Computed values

the (100) orthorhombic ThGe2 surface [Cmmm] (8.0 Å thick) was studied in r2SCAN+D3(BJ)-ATM, where its density of states N(E) averaged over approximately E_F ± 0.2 eV equals 0.864 states/eV per atom.
the (100) tetragonal NiIn2 surface [I4/mcm] (9.5 Å thick) was studied in DFT (PBE) (remark: doubtful), where its density of states N(E) averaged over approximately E_F ± 0.2 eV equals 0.460 states/eV per atom.
Within r2SCAN+D3(BJ)-ATM, the (100) orthorhombic TiIrO4 surface [Cmmm] (9.5 Å thick) is found to have a density of states N(E) averaged over approximately E_F ± 0.2 eV of 0.522 states/eV per atom.
Within DFT (PBE), orthorhombic Nb3CN2 [Immm] is found to have a density of states N(E) averaged over approximately E_F ± 0.2 eV of 0.431 states/eV per atom.
Within DFT (PBEsol), the (100) orthorhombic BaSn surface [Cmcm] (8.1 Å thick) is found to have a density of states N(E) averaged over approximately E_F ± 0.2 eV of 1.110 states/eV per atom.
Within DFT (PBE), the (110) L10 NiPd surface (9.6 Å thick) is found to have a density of states N(E) averaged over approximately E_F ± 0.2 eV of 1.643 states/eV per atom, a degree of spin polarisation around E_F of -80.36 % and a maximum spin magnetic moment on a single atom of 0.914 μB.
the (110) cubic CoMn surface [Pm-3m] (7.9 Å thick) was studied in DFT (PBEsol), where its density of states N(E) averaged over approximately E_F ± 0.2 eV equals 1.189 states/eV per atom, its degree of spin polarisation around E_F equals 29.79 % and its maximum spin magnetic moment on a single atom equals 3.212 μB.
A (001) film of CoSi (about 9 Å thick, with Ni for the outermost Co) was studied in DFT (PBE), where its density of states N(E) averaged over approximately E_F ± 0.2 eV equals 0.468 states/eV per atom.